MACE-MPA-0 (machine-learned potential) predicts that Pt5Sc4Y (No. 123) has an elastic stiffness coefficient c44 of 45.17 GPa, a VRH Poisson's ratio of 0.361, an isotropic aggregate V_P of 4.005 km/s, a polycrystalline transverse sound velocity of 1.869 km/s and a Debye temperature from elastic constants of 236.6 K.
r2SCAN+D3(BJ) predicts that NdOI (No. 129) has an atomic volume of 25.1 Å3/atom.